Computed values

IrSi3P3 in Cm, No. 8 | DFT (PBE) | formation energy: -0.48 eV/atom
Mn2CuH4 in Fd-3m, No. 227 | DFT (r2SCAN) | formation energy: 0.07 eV/atom
gamma-CuI in F-43m, No. 216 | vdW-DF-cx | formation energy: -0.09 eV/atom; vs experiment: formation enthalpy = -67.8 kJ/mol (marshite, 298 K)
SBr2 in Cc, No. 9 | rev-vdW-DF2 | formation energy: 0.07 eV/atom
YIn in P4/mmm, No. 123 | DFT (r2SCAN) | formation energy: -0.61 eV/atom
Si-V | DFT (PBE) | formation energy: 0.30 eV/atom
Cs2NaP7 in Cm | HSEsol | formation energy: -0.42 eV/atom
SeBr4 in I-43m, No. 217 | r2SCAN+rVV10 | formation energy: -0.15 eV/atom; vs experiment: SeBr4 (phase not stated): formation enthalpy = -70 kJ/mol (298.15 K)
Sr4Co2Fe2O11 in R-3m, No. 166 | DFT (r2SCAN) | formation energy: -2.19 eV/atom
α-PbO2 in Pbcn | DFT (PBE) | formation energy: -0.79 eV/atom; vs experiment: formation enthalpy = -63.2 kcal/mol, or -0.914 eV/atom (α, 298 K)
Li2Mn2OSe2 in I4/mmm | DFT (r2SCAN) | formation energy: -1.36 eV/atom
Y2CSe in R-3m, No. 166 | r2SCAN+rVV10 | formation energy: -1.44 eV/atom
CdTe in P-3m1, No. 164 | DFT (PBE) | formation energy: -0.38 eV/atom; vs experiment: CdTe (zincblende, F-43m): formation enthalpy = -100.8 kJ/mol (300 K)
Ta4Fe5Si3 in Amm2, No. 38, spin-unpolarized | DFT (PBE) | formation energy: -0.46 eV/atom
Mn2O3(OH) in Pmn2_1, No. 31 | r2SCAN+U | formation energy: -1.72 eV/atom
Mg2HgZn2Se5 in I-4m2, No. 119 | r2SCAN+rVV10 | formation energy: -0.94 eV/atom
Ac2PdGe in Fm-3m | DFT (r2SCAN) | formation energy: -0.73 eV/atom
Rb2AgPtBr6 in P-1, No. 2 | HSEsol | formation energy: -1.00 eV/atom
Tl2MnPdF6 in Fm-3m, No. 225 | r2SCAN+U | formation energy: -2.14 eV/atom
Ca2MnTcO6 in P2_1/m, No. 11 | r2SCAN+U | formation energy: -2.53 eV/atom
SrRuH3 in Pm-3m, No. 221 | DFT (r2SCAN) | formation energy: -0.43 eV/atom
KTbSe4 in P4/nbm, No. 125 | DFT (PBE) | formation energy: -1.17 eV/atom
Ag2CrO4 in Fd-3m | r2SCAN+U | formation energy: -1.11 eV/atom; vs experiment: Ag2CrO4 (Pnma): formation enthalpy = -712 kJ/mol (298 K)
NaAg2LuF8 in I422, No. 97 | DFT (r2SCAN) | formation energy: -2.64 eV/atom